r2SCAN gives kagome SnCo a combined compliance S11 + S12 (0 K) of 3.94 1/TPa, a compliance coefficient S13 (0 K) of -0.88 1/TPa and a compliance coefficient S33 (0 K) of 5.08 1/TPa. r2SCAN gives NiGe3P4 (No. 121) (T/K = 600) a frequency at 50% cumulative lattice thermal conductivity of 73 cm^-1 and a frequency at 90% cumulative lattice thermal conductivity of 128 cm^-1. r²SCAN + SOC predicts that alpha-SnSe (Pnma) (remark: The undoped crystal's own electrons and holes change the coefficient by 10 μV/K or more up to 10¹⁸ per cm³ at 900 K, and the second set's often at heavier doping and lower temperature too. Those values hang on the gap, and on giving electrons and holes the same relaxation time. r2SCAN usually makes a gap too narrow. HSE06 gives these bands a gap of 1.01 eV) has a n_i at 600 K of 1.1e+16 cm⁻³ and a n_i at 900 K of 4.1e+17 cm⁻³. HSE06 + SOC predicts that positive charge carriers (holes) in AlAuTe (No. 12) has a thermopower at 300 K for a doping level of 1e+18 cm⁻³ of -9 μV K⁻¹, a thermopower at 300 K for a doping level of 1e+19 cm⁻³ of -8 μV K⁻¹, a thermopower at 300 K for a doping level of 1e+20 cm⁻³ of -4 μV K⁻¹ and a thermopower at 300 K for a doping level of 1e+21 cm⁻³ of 19 μV K⁻¹. r²SCAN+rVV10 predicts that CsAu3Se2 (P-3m1) has a percentage lattice strain Δa/a at 1% volume dilatation of 0.19 and a % change in c per 1% change in cell volume of 0.62. r²SCAN+U gives BaFeRhO6 (P312) (at 300 K) a frequency below which phonons contribute 50% of κ_L in 100 nm grains of 74 cm^-1 and a frequency below which phonons contribute 90% of κ_L in 100 nm grains of 268 cm^-1. r2SCAN predicts that GaIn3P4 (No. 215) (T/K = 600) has a phonon thermal conductivity (κ_ph) of 19 W/m·K, a κ_lat without phonon-isotope scattering of 19 W/m·K, a lattice thermal conductivity κ_L for 100 nm grains of 7.3 W/m·K, a thermal diffusivity of the lattice of 11 mm²/s, an isochoric heat capacity per unit volume of 1.66 MJ/(m³ K) and a heat-capacity-weighted anharmonic phonon linewidth as a percentage of frequency of 0.79. r²SCAN+rVV10 predicts that ZnSrBaP2 (No. 36) has an rms displacement of Zn along the a axis at 298 K of 0.092 angstrom, an rms displacement of Zn along the b axis at 298 K of 0.109 angstrom, an rms displacement of Zn along c at 298 K of 0.139 angstrom, an rms displacement of P along the a axis at 298 K of 0.084 angstrom, an rms displacement of P along the b axis at 298 K of 0.093 angstrom and an rms displacement of P along c at 298 K of 0.103 angstrom. r2SCAN predicts that BeCd3S4 (No. 215) has a per-axis rms displacement of Cd atoms from equilibrium at 298 K of 0.119 angstrom, a per-axis rms displacement of Be atoms from equilibrium at 298 K of 0.109 angstrom and a per-axis rms displacement of S atoms from equilibrium at 298 K of 0.102 angstrom. r2SCAN predicts that Sn2Sc (No. 141) has a superconducting gap parameter Δ of 0.17 meV, a relative spread of the superconducting gap of 29 %, a superconducting London penetration depth of 56 nm, a superconducting coherence length of 450 nm, an electronic specific heat coefficient γ including electron-phonon enhancement of 5.7 mJ/(K² mol of formula units) and a D(E_F) including both spins of 0.53 per eV per atom. r2SCAN predicts that PbSeO4 (P21/c) (at 300 K) has a cubic-to-harmonic force ratio in percent at classical thermal displacements of 15, a percentage contribution of four-phonon processes to the scattering of heat-carrying phonons of 19 and a wave-like tunneling share of κ_L in percent of 36. r²SCAN+U gives BaCo2P2O8 (No. 148) an rms displacement of Ba along c at 298 K of 0.106 angstrom, an rms thermal displacement of Ba atoms normal to the c axis at 298 K of 0.093 angstrom, an rms displacement of Co along c at 298 K of 0.092 angstrom, an rms thermal displacement of Co atoms normal to the c axis at 298 K of 0.068 angstrom, an rms displacement of P along c at 298 K of 0.076 angstrom and an rms thermal displacement of P atoms normal to the c axis at 298 K of 0.063 angstrom. r²SCAN+U+rVV10 predicts that NiS2O8 (No. 12) (remark: without LO-TO splitting) has a highest phonon wavenumber at q = 0 (without LO–TO splitting) of 1263 cm^-1. PBEsol + SOC predicts that FeSi-type GaPt has a plasma energy ħω_p of 2.8 eV, an rms Fermi velocity of 0.46 ×10⁶ m/s, a logarithmic moment ω_ln of the Eliashberg function of 12 meV, a ħω̄_2 of 15 meV, a λ⟨ω²⟩ of 49 meV² and an energy below which phonons contribute 50% of the EPC constant λ of 11 meV. r2SCAN gives C2AS (No. 4) a computed band gap of the nonpolar reference structure of 4.98 eV. r²SCAN + SOC gives molybdenum dinitride (No. 187) (remark: The undoped crystal's own electrons and holes change the coefficient by 10 μV/K or more up to 10¹⁸ per cm³ at 900 K, and the second set's often at heavier doping and lower temperature too. Those values hang on the gap, and on giving electrons and holes the same relaxation time. r2SCAN usually makes a gap too narrow. HSE06 gives these bands a gap of 1.17 eV) a S_undoped(600 K) of 193 μV K⁻¹ and a S_undoped(900 K) of 141 μV K⁻¹. r2SCAN gives Cu2B2SeS3 (No. 5) (T/K = 600) a κ_L along a in a single 100 nm grain of 2.6 W/m·K, an intragrain lattice thermal conductivity along b for a grain size of 100 nm of 2.3 W/m·K and a single-grain lattice thermal conductivity κ_l (c axis, 100 nm grain) of 2.5 W/m·K. r2SCAN gives ZnNi2Ge (No. 225) a per-axis rms displacement of Ni atoms from equilibrium at 298 K of 0.116 angstrom, a per-axis rms displacement of Zn atoms from equilibrium at 298 K of 0.100 angstrom and a per-axis rms displacement of Ge atoms from equilibrium at 298 K of 0.086 angstrom. r2SCAN gives SrCuF4 (I4/mcm) a high-frequency edge of the phonon DOS of 552 cm^-1, a frequency of the highest longitudinal optical (LO) mode at the Γ point of 552 cm^-1, an average phonon frequency of 246 cm^-1, a Θ_D from the first moment of the phonon DOS of 472 K, a largest phonon band gap of 62 cm^-1 and an energy of zero-point lattice vibrations of 45.8 meV atom⁻¹. r2SCAN predicts that Rb2Gd4Cu4S9 (C2/m) has a phonon contribution to the Helmholtz free energy (T = 50 K) of 30 meV atom⁻¹, a phonon contribution to the Helmholtz free energy (T = 100 K) of 25 meV atom⁻¹, a phonon contribution to the Helmholtz free energy (T = 200 K) of 4 meV atom⁻¹, a phonon contribution to the Helmholtz free energy (T = 298 K) of -27 meV atom⁻¹, a phonon contribution to the Helmholtz free energy (T = 600 K) of -167 meV atom⁻¹ and a phonon contribution to the Helmholtz free energy (T = 1000 K) of -412 meV atom⁻¹. HSE06 + SOC gives ScTlSe2 (No. 166) an intrinsic σ/τ along the a axis at 600 K of 0.00084 ×10¹⁸ per Ω m s, an intrinsic σ/τ along the a axis at 900 K of 0.027 ×10¹⁸ per Ω m s, a conductivity-to-relaxation-time ratio (undoped, c direction, 600 K) of 0.0023 ×10¹⁸ per Ω m s and a conductivity-to-relaxation-time ratio (undoped, c direction, 900 K) of 0.068 ×10¹⁸ per Ω m s. HSE06 + SOC gives n-type carriers in sodium calcium pyrophosphate (No. 2) a thermopower at 600 K for a doping level of 1e+18 cm⁻³ of -502 μV K⁻¹, a thermopower at 600 K for a doping level of 1e+19 cm⁻³ of -306 μV K⁻¹ and a thermopower at 600 K for a doping level of 1e+20 cm⁻³ of -130 μV K⁻¹. r²SCAN+rVV10 predicts that DyCsS2 (No. 166) (T/K = 600) has a cubic-to-harmonic force ratio in percent at classical thermal displacements of 29, a percentage contribution of four-phonon processes to the scattering of heat-carrying phonons of 21 and a wave-like tunneling share of κ_L in percent of 5. r2SCAN predicts that beta-YF3-type gadolinium fluoride (T/K = 300) has a frequency below which phonons contribute 50% of κ_L in 100 nm grains of 75 cm^-1 and a frequency below which phonons contribute 90% of κ_L in 100 nm grains of 203 cm^-1.